Relaxed structures from a DFT study of an O vacancy near the interface of orthorhombic HfO2(100) on amorphous SiO2

They can include metastable forms and reference structures, such as a clean host or a free molecule. Learned potentials proposed many of the starting structures, and made any amorphous part.

A reaction's end (HHf50O173Si37, charge +1), relaxed in HSE06:
261
Lattice="11.2608 0 0 0.0512 11.2991 0 0 0 25.829" pbc="T T T"
O 9.646 7.975 0.01
O 11.167 10.229 0.037
O 6.72 1.086 0.148
O 2.868 6.016 0.153
O 4.937 7.654 0.208
O 9.276 1.919 0.303
O 0.338 6.764 0.321
O 7.239 8.844 0.262
O 4.864 4.144 0.442
O 2.45 10.922 0.377
Hf 2.41 1.837 0.933
Hf 1.088 4.959 0.942
Hf 9.083 4.118 0.951
Hf 3.55 9.293 1.065
Hf 11.259 8.575 1.177
Hf 6.814 10.688 1.242
Hf 4.62 5.888 1.268
Hf 10.43 0.611 1.424
Hf 5.889 2.793 1.358
Hf 8.2 7.38 1.397
O 4.232 1.597 1.779
O 10.874 3.705 1.85
O 8.763 10.705 1.751
O 6.553 6.186 1.881
O 1.859 8.43 1.896
O 0.952 1.092 2.443
O 7.683 3.324 2.425
O 2.027 3.394 2.439
O 5.33 10.054 2.392
O 9.899 7.903 2.549
O 8.863 5.594 2.575
O 4.163 7.882 2.633
O 6.476 1.014 2.721
O 3.243 5.566 2.662
O 11.005 10.19 2.667
O 0.739 6.119 2.945
O 7.493 8.631 2.99
O 3.03 10.68 3.014
O 9.782 1.622 3.112
O 5.311 3.969 3.058
Hf 4.604 0.506 3.58
Hf 0.276 2.836 3.597
Hf 7.039 5.091 3.634
Hf 2.429 7.293 3.592
Hf 9.249 9.657 3.693
Hf 5.645 8.553 3.944
Hf 7.934 1.809 4.007
Hf 3.437 4.05 4.004
Hf 10.28 6.277 4
Hf 1.274 10.831 3.957
O 3.502 1.957 4.46
O 10.322 4.224 4.52
O 5.813 6.496 4.485
O 1.272 8.748 4.504
O 8.089 11.057 4.529
O 0.531 1.278 5.008
O 9.553 8.073 5.042
O 5.066 10.314 5.004
O 7.294 3.557 5.055
O 2.756 5.801 5.113
O 1.691 3.531 5.223
O 8.449 5.807 5.194
O 3.942 8.049 5.234
O 10.691 10.333 5.24
O 6.178 1.297 5.312
O 4.667 4.246 5.737
O 0.186 6.507 5.726
O 6.941 8.79 5.674
O 2.47 11.039 5.708
O 9.15 2.022 5.752
Hf 2.314 1.78 6.245
Hf 0.098 8.593 6.239
Hf 6.844 10.843 6.249
Hf 9.091 4.071 6.261
Hf 4.561 6.318 6.251
Hf 10.349 0.622 6.571
Hf 5.849 2.862 6.643
Hf 1.375 5.113 6.64
Hf 8.11 7.399 6.562
Hf 3.648 9.63 6.581
O 6.409 6.212 7.107
O 1.93 8.509 7.135
O 4.126 1.735 7.176
O 10.919 3.958 7.162
O 8.655 10.793 7.168
O 0.846 1.141 7.571
O 9.883 7.934 7.625
O 5.403 10.193 7.62
O 7.62 3.427 7.693
O 3.16 5.637 7.692
O 8.77 5.666 7.8
O 4.277 7.938 7.836
O 11.024 10.175 7.792
O 6.51 1.145 7.946
O 2.008 3.385 7.939
O 0.79 6.237 8.348
O 7.52 8.517 8.327
O 9.769 1.738 8.403
O 3.08 10.775 8.353
O 5.253 3.931 8.468
Hf 9.224 9.691 8.841
Hf 4.718 0.619 8.904
Hf 0.201 2.874 8.914
Hf 6.937 5.214 8.851
Hf 2.514 7.396 8.859
Hf 1.233 10.787 9.129
Hf 10.191 6.393 9.15
Hf 5.692 8.653 9.249
Hf 7.95 1.889 9.273
Hf 3.416 4.018 9.333
O 5.661 6.537 9.689
O 1.242 8.742 9.659
O 10.29 4.329 9.801
O 8.301 11.212 9.95
O 3.553 1.959 9.963
O 0.645 1.224 10.075
O 9.583 8.132 10.213
O 5.171 10.418 10.199
O 7.298 3.687 10.343
O 2.755 5.804 10.277
O 10.696 10.337 10.332
O 8.382 5.95 10.356
O 3.89 8.162 10.51
O 6.218 1.403 10.579
O 1.621 3.535 10.638
O 6.999 8.933 10.931
O 11.276 6.533 10.996
O 9.104 2.22 11.128
O 2.328 10.863 11.122
O 4.608 4.23 11.214
Hf 0.129 8.63 11.418
Hf 2.17 1.589 11.48
Hf 9.042 4.281 11.453
Hf 4.444 6.397 11.451
Hf 9.937 0.415 11.635
Hf 6.723 10.875 11.631
Hf 8.229 7.539 11.808
Hf 6.028 3.007 11.858
Hf 1.254 5.278 11.872
O 6.368 6.4 12.129
O 1.834 8.205 12.264
Hf 3.35 9.463 12.271
O 10.803 4.017 12.499
O 0.281 1.506 12.563
O 8.411 11.115 12.577
O 3.049 5.779 12.91
O 8.763 5.809 12.944
O 9.872 8.174 12.861
O 10.939 10.307 12.891
O 3.484 1.295 12.969
O 5.12 10.521 13.004
O 7.404 3.848 13.14
O 4.621 7.791 13.124
O 6.036 1.475 13.167
Si 0.213 2.869 13.401
O 1.802 3.351 13.351
Si 6.1 7.269 13.538
O 7.282 8.311 13.499
Si 4.757 0.659 13.747
O 0.779 5.955 13.728
H 4.263 3.547 13.938
Si 10.309 9.281 13.996
Si 7.778 5.167 14.086
O 2.709 9.919 14.112
Si 2.236 6.182 14.339
Si 2.939 3.554 14.572
O 6.449 6.032 14.567
O 10.855 2.645 14.822
O 0.334 8.745 14.79
Si 1.9 8.987 15.139
O 9.181 9.615 15.101
O 2.578 7.51 15.153
O 2.666 4.947 15.312
O 4.684 0.745 15.375
O 8.644 4.98 15.426
O 2.695 2.334 15.591
O 0.29 0.302 15.952
Si 10.909 1.755 16.174
Si 4.008 1.83 16.398
O 9.447 7.356 16.378
O 4.909 3.195 16.519
O 9.367 1.547 16.59
Si 9.173 8.944 16.595
Si 9.334 5.778 16.673
O 1.821 9.59 16.652
O 10.725 5.029 17.017
Si 0.552 10.476 17.123
O 7.368 3.09 17.24
O 0.44 2.634 17.27
O 7.752 9.154 17.395
O 10.43 9.636 17.367
Si 5.93 3.626 17.708
Si 8.556 2.191 17.825
O 3.653 1.355 17.9
O 8.531 5.583 18.039
Si 10.962 3.821 18.085
O 6.002 5.198 18.101
O 0.837 0.001 18.473
O 9.595 3.13 18.648
O 7.925 0.997 18.692
Si 7.034 8.919 18.863
O 5.483 2.804 19.016
Si 7.256 5.822 18.961
O 5.421 9.068 19.152
O 0.592 4.316 19.308
O 7.26 7.387 19.267
Si 4.226 1.858 19.352
O 1.215 6.888 19.652
O 7.759 9.943 19.878
Si 0.298 10.939 19.934
Si 8.382 0.101 19.951
O 10.013 11.285 19.973
O 0.504 9.36 20.052
O 4.751 0.58 20.154
Si 1.107 5.423 20.334
O 3.246 2.652 20.381
O 7.399 5.055 20.367
O 3.04 8.702 20.362
Si 1.503 8.219 20.533
Si 4.643 8.78 20.569
O 2.582 5.088 20.864
O 0.952 0.454 21.118
O 5.027 4.367 21.192
O 7.966 0.875 21.278
O 5.158 7.434 21.313
Si 3.517 3.912 21.4
O 0.153 5.507 21.643
Si 4.676 0.181 21.724
Si 6.536 4.617 21.657
O 5.005 9.904 21.682
O 1.042 7.926 22.061
O 7.172 3.256 22.223
O 3.239 0.463 22.337
Si 7.217 1.667 22.424
Si 1.666 0.668 22.532
O 5.742 1.033 22.585
O 6.473 5.771 22.794
Si 0.433 6.611 22.8
Si 5.446 7.025 22.853
O 3.318 3.691 22.998
O 1.359 2.135 23.142
O 4.073 6.701 23.628
O 1.232 10.881 23.644
O 10.341 6.755 23.663
O 6.166 8.217 23.711
O 8.096 1.441 23.768
O 1.598 6.219 23.833
Si 2.485 2.85 24.103
Si 2.808 6.955 24.632
O 3.302 1.747 24.933
Si 10.143 6.43 25.248
O 2.64 8.477 25.15
Si 5.872 8.681 25.209
Si 1.148 11.068 25.225
Si 7.91 1.936 25.26
O 1.864 3.571 25.478
O 10.635 4.784 25.507
O 7.414 3.428 25.631
O 5.205 10.104 25.606
O 0.589 1.232 25.755
O 8.602 5.887 25.806

A reaction's end (HHf50O173Si37, charge +1), relaxed in HSE06:
261
Lattice="11.2608 0 0 0.0512 11.2991 0 0 0 25.829" pbc="T T T"
O 9.632 7.962 -0.001
O 11.145 10.223 0.034
O 2.864 6.007 0.14
O 6.703 1.068 0.166
O 4.93 7.643 0.197
O 9.258 1.897 0.277
O 0.327 6.755 0.314
O 7.229 8.84 0.257
O 4.856 4.133 0.44
O 2.43 10.911 0.37
Hf 2.389 1.829 0.934
Hf 9.066 4.101 0.936
Hf 1.078 4.951 0.941
Hf 3.529 9.279 1.05
Hf 11.239 8.566 1.171
Hf 4.606 5.878 1.263
Hf 6.796 10.668 1.257
Hf 10.408 0.606 1.425
Hf 5.871 2.776 1.36
Hf 8.184 7.365 1.385
O 4.209 1.587 1.782
O 10.856 3.689 1.84
O 8.748 10.702 1.753
O 6.539 6.179 1.878
O 1.84 8.416 1.883
O 0.927 1.084 2.448
O 7.666 3.307 2.422
O 2.008 3.38 2.436
O 5.294 10.04 2.384
O 9.877 7.891 2.54
O 3.215 5.552 2.645
O 8.846 5.578 2.564
O 4.141 7.863 2.618
O 6.444 1 2.748
O 10.986 10.179 2.665
O 0.718 6.106 2.938
O 7.47 8.64 2.967
O 2.996 10.67 3.012
O 9.757 1.613 3.114
O 5.294 3.964 3.051
Hf 4.559 0.487 3.575
Hf 0.252 2.829 3.596
Hf 7.026 5.072 3.629
Hf 2.406 7.282 3.584
Hf 9.233 9.646 3.686
Hf 5.623 8.537 3.926
Hf 7.911 1.793 4.023
Hf 3.422 4.042 3.998
Hf 10.259 6.264 3.994
Hf 1.242 10.829 3.965
O 3.49 1.951 4.465
O 10.302 4.216 4.521
O 5.798 6.481 4.472
O 1.25 8.743 4.494
O 8.075 11.039 4.528
O 0.507 1.278 5.021
O 9.533 8.064 5.034
O 5.049 10.3 4.989
O 7.271 3.545 5.063
O 2.744 5.791 5.099
O 1.667 3.529 5.204
O 8.433 5.793 5.188
O 3.925 8.036 5.218
O 10.667 10.334 5.251
O 6.202 1.271 5.383
O 6.925 8.77 5.649
O 4.651 4.228 5.734
O 0.169 6.505 5.713
O 2.451 11.04 5.707
O 9.137 2.02 5.759
Hf 2.29 1.79 6.245
Hf 4.564 6.301 6.241
Hf 0.073 8.588 6.234
Hf 6.837 10.793 6.244
Hf 9.063 4.06 6.271
Hf 10.32 0.627 6.596
Hf 1.357 5.109 6.623
Hf 8.098 7.381 6.56
Hf 3.626 9.62 6.554
Hf 5.831 2.849 6.68
O 6.405 6.204 7.105
O 1.909 8.505 7.111
O 4.099 1.721 7.176
O 10.894 3.959 7.167
O 8.63 10.815 7.181
O 0.822 1.14 7.596
O 9.868 7.931 7.621
O 5.373 10.2 7.603
O 7.614 3.414 7.726
O 3.139 5.642 7.668
O 8.755 5.663 7.806
O 4.266 7.934 7.811
O 11.001 10.179 7.808
O 1.988 3.381 7.893
O 6.432 1.195 8.104
O 0.776 6.243 8.333
O 7.51 8.551 8.274
O 3.047 10.749 8.35
O 5.241 3.969 8.433
O 9.726 1.736 8.454
Hf 2.497 7.416 8.835
Hf 9.202 9.696 8.843
Hf 4.642 0.593 8.918
Hf 0.178 2.88 8.916
Hf 6.937 5.181 8.876
Hf 1.207 10.819 9.141
Hf 10.188 6.383 9.152
Hf 5.69 8.658 9.206
Hf 3.401 4.063 9.281
Hf 7.9 1.9 9.391
O 5.689 6.567 9.66
O 1.246 8.777 9.655
O 10.265 4.329 9.815
O 3.561 2 9.934
O 8.239 11.195 9.96
O 0.653 1.25 10.121
O 2.752 5.84 10.226
O 9.589 8.131 10.201
O 5.209 10.416 10.205
O 10.682 10.361 10.349
O 7.237 3.688 10.432
O 8.393 5.934 10.368
O 1.612 3.566 10.546
O 3.889 8.19 10.469
O 6.236 1.405 10.933
O 7.047 8.874 10.853
O 0.034 6.55 10.993
O 4.598 4.292 11.109
O 2.387 10.938 11.133
O 9.149 2.218 11.161
Hf 4.471 6.425 11.392
Hf 0.137 8.638 11.406
Hf 2.222 1.673 11.477
Hf 9.024 4.249 11.475
Hf 6.825 10.765 11.615
Hf 10.03 0.453 11.689
Hf 1.281 5.275 11.849
Hf 8.266 7.505 11.794
Hf 5.793 3.046 12.095
O 6.38 6.408 12.134
Hf 3.387 9.491 12.229
O 1.847 8.291 12.258
O 10.847 4.009 12.489
O 0.369 1.513 12.616
O 8.463 11.167 12.602
O 3.844 1.399 12.785
O 3.056 5.889 12.789
O 9.903 8.152 12.865
O 10.967 10.297 12.903
O 8.748 5.776 12.962
O 5.222 10.551 13.029
O 1.964 3.358 13.146
O 4.649 7.857 13.071
O 7.301 3.854 13.251
Si 0.373 2.928 13.397
O 7.29 8.391 13.413
Si 6.117 7.332 13.505
O 6.197 1.497 13.644
O 0.865 5.884 13.756
Si 4.784 0.597 13.852
Si 10.35 9.256 13.999
Si 7.747 5.196 14.127
O 2.774 9.963 14.094
Si 3.442 3.616 14.243
Si 2.345 6.168 14.301
H 6.789 1.681 14.378
O 6.484 6.158 14.593
O 11.045 2.729 14.836
O 0.389 8.748 14.784
O 3.002 4.95 15.117
O 2.634 7.524 15.105
Si 1.962 9.001 15.109
O 9.214 9.58 15.098
O 2.864 2.459 15.332
O 4.59 0.634 15.459
O 8.627 4.994 15.459
O 0.372 0.325 15.94
Si 11.036 1.801 16.155
Si 3.968 1.893 16.345
O 9.502 7.341 16.411
O 9.469 1.623 16.525
O 5.034 3.131 16.486
Si 9.225 8.93 16.602
O 1.877 9.601 16.627
Si 9.369 5.761 16.695
O 10.759 4.997 17.012
Si 0.609 10.486 17.105
O 0.554 2.634 17.293
O 7.443 3.059 17.274
O 10.483 9.648 17.345
O 7.804 9.152 17.395
Si 5.989 3.571 17.721
Si 8.662 2.174 17.812
O 3.515 1.506 17.85
Si 11.043 3.81 18.091
O 6.056 5.144 18.117
O 8.59 5.559 18.075
O 0.865 0.003 18.467
O 8.044 0.937 18.623
O 9.69 3.094 18.664
Si 7.068 8.909 18.854
O 5.486 2.74 19.005
Si 7.296 5.802 18.971
O 5.453 9.055 19.125
O 7.286 7.373 19.246
Si 4.152 1.883 19.312
O 0.667 4.323 19.309
O 1.259 6.891 19.647
Si 8.427 0.086 19.938
O 7.778 9.937 19.878
Si 0.34 10.932 19.931
O 0.551 9.357 20.041
O 10.052 11.246 20.018
O 4.586 0.541 20.068
Si 1.151 5.434 20.342
O 3.241 2.693 20.389
O 7.434 5.066 20.392
O 3.076 8.705 20.365
Si 1.542 8.217 20.535
Si 4.681 8.784 20.549
O 2.618 5.126 20.91
O 0.994 0.461 21.105
O 7.982 0.92 21.221
O 5.063 4.353 21.198
O 5.19 7.442 21.303
Si 3.545 3.93 21.422
O 0.164 5.513 21.627
O 5.061 9.928 21.633
Si 4.648 0.188 21.651
Si 6.565 4.627 21.676
O 1.062 7.924 22.059
O 7.223 3.279 22.248
O 3.248 0.422 22.366
O 5.717 1.101 22.443
Si 7.217 1.682 22.381
Si 1.678 0.663 22.535
O 6.481 5.783 22.808
Si 0.437 6.61 22.791
Si 5.45 7.034 22.848
O 3.347 3.692 23.017
O 1.383 2.136 23.137
O 4.07 6.705 23.607
O 1.206 10.886 23.64
O 10.342 6.749 23.653
O 6.157 8.232 23.705
O 8.031 1.389 23.755
O 1.596 6.206 23.826
Si 2.501 2.848 24.109
Si 2.807 6.946 24.619
O 3.306 1.743 24.945
O 2.634 8.468 25.136
Si 7.882 1.91 25.247
Si 10.135 6.418 25.238
Si 5.861 8.68 25.206
Si 1.125 11.064 25.223
O 1.86 3.564 25.478
O 10.625 4.773 25.501
O 7.396 3.406 25.619
O 5.19 10.098 25.608
O 0.573 1.228 25.756
O 8.59 5.873 25.794
